{"compound": "bare Ta(110) surface", "system": "surface Ta atom (bonded to 10 Ta, and to 3 C and Ru of the adsorbate; 0.1 Å above the adsorbate-free surface's top heavy atom) beside reacted Ru(EtCp)2 (split into C14H17Ru (on Ta) and H (on Ta)), adsorbed at an areal density of 0.81/nm²", "method": "r2SCAN+rVV10", "remark": "other products may be lower", "shortest bond length Ta-Ta [Å]": 2.80, "longest bond length Ta-Ta [Å]": 3.41, "shortest bond length Ta-C (to the adsorbate) [Å]": 2.29, "longest bond length Ta-C (to the adsorbate) [Å]": 2.39, "bond length Ta-Ru (to the adsorbate) [Å]": 2.99}